Calculated properties

In0.125Al0.0625Ga0.8125As/Al0.4375Ga0.5625As0.75Sb0.25 heterojunction, pseudomorphic on GaAs(001); HSE06 + spin-orbit coupling; ΔEc (Al0.4375Ga0.5625As0.75Sb0.25 relative to In0.125Al0.0625Ga0.8125As): 0.414 eV; ΔEv (In0.125Al0.0625Ga0.8125As relative to Al0.4375Ga0.5625As0.75Sb0.25): -0.149 eV; calculated energy gap of In0.125Al0.0625Ga0.8125As: 1.19 eV; calculated energy gap of Al0.4375Ga0.5625As0.75Sb0.25: 1.45 eV
Bi2OS2(001) [P4/nmm] deposited on Mg3P2(100) [Ia-3]; r²SCAN+rVV10 with HSE06 band edges; ΔEv (Bi2OS2 relative to Mg3P2): -0.723 eV; ΔEc (Bi2OS2 relative to Mg3P2): -2.01 eV
Fm-3m TiN(100) on P21/m HfSe3(001); r²SCAN+rVV10; minimum interfacial distance: 2.88 Å; interfacial dipole: -2.23 eV
Pnnm InS(101) on I-42d CuAlS2(101), fit 2; r²SCAN+rVV10; work of separation: 0.517 J/m2; minimum interfacial distance: 2.29 Å; interfacial dipole: -0.462 eV